Computed values

HfZrO4 (space group Pc), Ga on Hf's site next to Y on Zr's site, polar orthorhombic phase, Hf and Zr in alternate (001) planes, charge 0 | r2SCAN (remark: such values missed their lab check, which had only other elements) | initial-state ΔBE(Zr 3d) vs. defect-free crystal (single atom at r = 4.6 Å from defect center) -0.05 eV
monoclinic zirconium(IV) oxide, C–Ga defect pair (CO–GaZr), O site (4 × Zr, 2.15–2.27 Å), q = -3 | r2SCAN (remark: such values missed their lab check, which had only other elements) | initial-state ΔBE(Zr 3d) vs. defect-free crystal (single atom at r = 2.7 Å from defect center) -1.27 eV | initial-state ΔBE(Zr 3d) vs. defect-free crystal (single atom at r = 2.8 Å from defect center) -1.28 eV | initial-state ΔBE(Zr 3d) vs. defect-free crystal (single atom at r = 2.9 Å from defect center) -1.04 eV | initial-state ΔBE(Zr 3d) vs. defect-free crystal (single atom at r = 3.9 Å from defect center) -0.69 eV